Simulation summary

1. IrRbLiKH6 [No. 216]: r2SCAN meta-GGA formation energy -0.34 eV/atom
2. BaHOBr [No. 186]: optB88-vdW formation energy -2.31 eV/atom
3. Ni3Mo3Al5Ti [No. 35]: GGA-PBEsol formation energy -0.36 eV/atom
4. IrRu2 [No. 187]: GGA-PBEsol formation energy -0.03 eV/atom
5. ZrAg2Cl6 [No. 148]: PET-MAD-S 1.6 (machine-learned potential) formation energy -1.46 eV/atom
6. Ag2SrTe2 [No. 164]: DFT-LDA formation energy -0.71 eV/atom
7. MgMoRh2 [P4/mmm]: LAK (remark: doubtful: it includes the strain energy of another functional's geometry) formation energy -0.29 eV/atom
8. Fe2SnGe [P4/mmm]: r2SCAN meta-GGA formation energy 0.56 eV/atom
9. Al2W2Nb3Ti [No. 107]: optB88-vdW (remark: doubtful: it includes the strain energy of another functional's geometry) formation energy -0.18 eV/atom
10. Sn8Cu2AuNi [No. 139]: N12 formation energy -0.12 eV/atom
11. Mg2PdIr [No. 225]: vdW-DF2 formation energy -0.67 eV/atom
12. CdCs2O2 [No. 139]: PBEsol+D3(BJ) (remark: doubtful: it includes the strain energy of another functional's geometry) formation energy -1.15 eV/atom
13. Ga3AlNAs3 [No. 6]: MACE-MPA-0 (machine-learned potential) formation energy -0.32 eV/atom
14. La2TeSeHF [No. 44]: PET-MAD-S 1.6 (machine-learned potential) formation energy -2.41 eV/atom
15. GaMo4C2As [No. 187]: DFT-LDA (remark: doubtful: it includes the strain energy of another functional's geometry) formation energy -0.16 eV/atom
16. Y2PdGa [P4/mmm]: MACE-MPA-0 (machine-learned potential) formation energy -0.75 eV/atom